Calculated properties

When B-doped rocksalt AlN with 8.33% of the cation sites substituted (0 GPa, Al44B4N48 quasirandom supercell, single configuration) is calculated with r²SCAN (remark: the same calculation in r2SCAN+rVV10 missed its lab check), the ΔE relative to wurtzite is 411.7 meV per formula unit.

We ran HSE06 on r2SCAN+rVV10 geometries on zinc blende AlN doped with 16.7% B on the cation sites (0 GPa, Al40B8N48 quasirandom supercell, single configuration) (remark: not checked against measurements) and found that its ΔE relative to wurtzite is 73.7 meV per formula unit.

We ran r2SCAN+rVV10 on zinc blende Ga0.75Sc0.25N doped with 4.17% In on the cation sites (0 GPa, Ga34Sc12In2N48 quasirandom supercell, single configuration) (remark: not checked against measurements) and found that its ΔE relative to wurtzite is 53.9 meV per formula unit.

We ran DFT-LDA on sphalerite-structure GaN:(Zn,Si) with 4.17 at.% Zn and 4.17 at.% Si relative to all cations (0 GPa, Ga44Zn2Si2N48 quasirandom supercell, single configuration) (remark: not checked against measurements) and found that its ΔE relative to wurtzite is 15.0 meV per formula unit.

When rock salt Al0.67Sc0.33N with B on 16.7% of the cation sites (stress-free, one quasi-random Al24Sc16B8N48 cell) is calculated with HSE06 on r2SCAN+rVV10 geometries (remark: the same calculation in r2SCAN+rVV10 missed its lab check), the ΔE relative to wurtzite is 128.8 meV per formula unit.

We ran DFT-LDA on Dy-doped rocksalt GaN with 16.7% of the cation sites substituted (0 GPa, Ga40Dy8N48 quasirandom supercell, single configuration) (remark: the same calculation in r2SCAN+rVV10 missed its lab check) and found that its ΔE relative to wurtzite is 605.0 meV per formula unit.

We ran r2SCAN+rVV10 on vacancy-compensated Ti-doped rocksalt GaN (Ti on 18.8% and vacancies on 6.25% of all cation sites) (0 GPa, Ga36Ti9N48 quasirandom supercell, single configuration) (remark: this method missed its lab check) and found that its ΔE relative to wurtzite is 480.3 meV per formula unit.

We ran DFT-LDA on zinc blende ZnO with Mg on 16.7% of the cation sites (stress-free, one quasi-random Zn40Mg8O48 cell) (remark: not checked against measurements) and found that its ΔE relative to wurtzite is 18.0 meV per formula unit.

When GaN in the NaCl (B1) structure containing 4.17% calcium and 4.17% hafnium on the metal sites (0 GPa, Ga44Ca2Hf2N48 quasirandom supercell, single configuration) is calculated with r²SCAN (remark: the same calculation in r2SCAN+rVV10 missed its lab check), the ΔE relative to wurtzite is 792.5 meV per formula unit.

When Al0.75Sc0.25N:Ga (33.3 cat%), layered hexagonal structure with the layers fixed flat (0 GPa, Al20Ga16Sc12N48 quasirandom supercell, single configuration) is calculated with DFT-LDA (remark: not checked against measurements), the ΔE relative to wurtzite is 169.0 meV per formula unit.

When AlN in the NaCl (B1) structure containing 16.7% zinc and 16.7% silicon on the metal sites (0 GPa, Al32Zn8Si8N48 quasirandom supercell, single configuration) is calculated with GGA-PBEsol (remark: the same calculation in r2SCAN+rVV10 missed its lab check), the ΔE relative to wurtzite is 386.7 meV per formula unit.

When vacancy-compensated Ti-doped rocksalt ZnO (Ti on 2.08% and vacancies on 2.08% of all cation sites) (0 GPa, Zn46TiO48 quasirandom supercell, single configuration) is calculated with HSE06 on r2SCAN+rVV10 geometries (remark: the same calculation in r2SCAN+rVV10 missed its lab check), the ΔE relative to wurtzite is 222.9 meV per formula unit.